Computed values

Compound  System  Functional  Remark  Result  lab value
Sb2S3(100) covered by YGe(111)  -  r²SCAN+rVV10 with HSE06 band edges  this method failed a lab check: a barrier's change between two metals on one substrate  n-type Schottky barrier height 0.47 eV; p-type Schottky barrier height 1.32 eV  -
1L-ZrS3 on a TiC(100) electrode  -  r²SCAN+rVV10 with HSE06 band edges  this method failed a lab check: a barrier's change between two contacts, against spectra  n-type Schottky barrier height 0.106 eV; p-type Schottky barrier height 1.917 eV  -
ScPd/AlGaN2(000-1) interface  -  r²SCAN with HSE06 band edges  this method failed its lab check  n-type Schottky barrier height 1.60 eV; p-type Schottky barrier height 2.58 eV  -
InAs(110) covered by Ta2C(01-11)  -  r²SCAN+rVV10 with HSE06 band edges  this method failed a lab check: a barrier's change between two metals on one substrate  n-type Schottky barrier height -0.40 eV; p-type Schottky barrier height 0.69 eV  -
YIn3/3C-SiC(001) interface  -  r²SCAN with HSE06 band edges  this method failed its lab check  n-type Schottky barrier height 0.43 eV; p-type Schottky barrier height 1.79 eV  -
LaPd5/GaAs(001) interface  -  r²SCAN with HSE06 band edges  this method failed its lab check  n-type Schottky barrier height 0.79 eV; p-type Schottky barrier height 0.44 eV  -
Ru(0001)/scheelite-structured CaWO4(001) stack  -  r²SCAN+rVV10 with HSE06 band edges  -  n-type Schottky barrier height 1.41 eV  -
NiSi on GaAs(001)  -  r²SCAN with HSE06 band edges  this method failed a lab check: a barrier's change between two contacts on one III–V crystal; this method failed a lab check: a barrier's change between two nitrides or other such compounds on Si or Ge  n-type Schottky barrier height 0.52 eV; p-type Schottky barrier height 0.71 eV  -
1L-α-In2Se3 (octahedral In down) on an Al(110) electrode  -  r²SCAN+rVV10 with HSE06 band edges  the sheet didn't stay whole; this method failed a lab check: a barrier's change between two contacts, against spectra  n-type Schottky barrier height -0.317 eV; p-type Schottky barrier height 1.855 eV  -
CuGa2 on 3C-SiC(110)  -  r²SCAN with HSE06 band edges  this method failed its lab check  n-type Schottky barrier height 0.74 eV; p-type Schottky barrier height 1.48 eV  -
interstitial hydrogen at the C54 TiSi2(010)/Si(001) interface  impurity sheet density 1.35×10¹⁴ cm⁻²  DFT (r2SCAN)  an idealized interface; this method failed its lab check  n-type Schottky barrier height 0.23 eV; valence-band Schottky barrier 0.55 eV  -
Pnnm NiSb2(110) on P-4m2 Si3Ge(112) [diamond structure (110)]  -  r²SCAN+rVV10 with HSE06 band edges  this method failed a lab check: a barrier's change between two metals on one substrate  n-type Schottky barrier height 0.52 eV; p-type Schottky barrier height 0.31 eV  -
SrSi on Si(110), with segregated Ir  -  r²SCAN with HSE06 band edges  this method failed its lab check  n-type Schottky barrier height 0.66 eV; p-type Schottky barrier height 0.45 eV  -
HfSiO4(100) covered by CuTe(001)  -  r²SCAN+rVV10 with HSE06 band edges  this method failed a lab check: a barrier's change between two metals on one substrate  n-type Schottky barrier height 3.07 eV; p-type Schottky barrier height 4.22 eV  -
Sc2S3(001) covered by TaN(10-11) (P-62m)  -  r²SCAN+rVV10 with HSE06 band edges  this method failed a lab check: a barrier's change between two metals on one substrate  n-type Schottky barrier height 0.23 eV; p-type Schottky barrier height 1.70 eV  -
Ni(001) on LaAlO3(10−10) (rhombohedral perovskite structure)  -  r²SCAN+rVV10 with HSE06 band edges  -  n-type Schottky barrier height 2.08 eV  -
VB/GaN(10-10) interface  -  r²SCAN with HSE06 band edges  this method failed its lab check  n-type Schottky barrier height 1.03 eV; p-type Schottky barrier height 2.13 eV  -
Hf/Ge(111) interface  -  r²SCAN with HSE06 band edges  -  n-type Schottky barrier height 0.60 eV; p-type Schottky barrier height 0.05 eV  Hf on Ge: Schottky barrier for electrons 0.64 eV (300 K, n-type, highest reported value)
TiNi/InGaAs2(001) interface  -  r²SCAN with HSE06 band edges  this method failed its lab check  n-type Schottky barrier height -0.15 eV; p-type Schottky barrier height 0.67 eV  -
ZrSi2/GaAs(110) interface  -  r²SCAN with HSE06 band edges  this method failed a lab check: a barrier's change between two contacts on one III–V crystal; this method failed a lab check: a barrier's change between two nitrides or other such compounds on Si or Ge  n-type Schottky barrier height 0.65 eV; p-type Schottky barrier height 0.58 eV  -
I41md TaAs(103) on F-43m SiGe(110)  -  r²SCAN+rVV10 with HSE06 band edges  this method failed a lab check: a barrier's change between two metals on one substrate  n-type Schottky barrier height 0.80 eV; p-type Schottky barrier height 0.21 eV  -
Pm-3m YAg(100) on P4/nmm PrOBr(001)  -  r²SCAN+rVV10 with HSE06 band edges  this method failed a lab check: a barrier's change between two metals on one substrate; 4f levels left out  n-type Schottky barrier height 0.97 eV; p-type Schottky barrier height 4.41 eV  -
NiAl(110) on LiYF4(101) (scheelite structure)  -  r²SCAN+rVV10 with HSE06 band edges  -  n-type Schottky barrier height 3.87 eV  -
R-3c Zr3O(0001) on C2/c Ta2O5(100)  -  r²SCAN+rVV10 with HSE06 band edges  this method failed a lab check: a barrier's change between two metals on one substrate  n-type Schottky barrier height 0.16 eV; p-type Schottky barrier height 4.52 eV  -